Computed values

TaSi2 in P6222, interstitial O, under 1 bar each of H2O and H2, if no compound forms
functional: r2SCAN+rVV10 on rescaled r2SCAN geometries
remark: not checked against measurements
common logarithm of the equilibrium O-to-host atom ratio in solid solution at 100 °C: -30.9
common logarithm of the equilibrium O-to-host atom ratio in solid solution at 400 °C: -18.1
common logarithm of the equilibrium O-to-host atom ratio in solid solution at 800 °C: -11.9

VC in Fm-3m, interstitial O, O takes a site of C and pushes that atom out, under 1 bar each of H2O and H2, if no compound forms
functional: r²SCAN
remark: not checked against measurements; run without spin, though r2SCAN would give the crystal moments
common logarithm of the equilibrium O-to-host atom ratio in solid solution at 100 °C: -35.3
common logarithm of the equilibrium O-to-host atom ratio in solid solution at 400 °C: -20.1
common logarithm of the equilibrium O-to-host atom ratio in solid solution at 800 °C: -12.9

CoSi$_2$ in #225, O$_\text{i}$ defect, at 1 bar O$_2$, assuming no compound formation
functional: r²SCAN
remark: not checked against measurements; beyond the dilute limit, so only a formal value
common logarithm of the equilibrium O-to-host atom ratio in solid solution at 100 °C: 10.1
common logarithm of the equilibrium O-to-host atom ratio in solid solution at 400 °C: 4.1
common logarithm of the equilibrium O-to-host atom ratio in solid solution at 800 °C: 1.4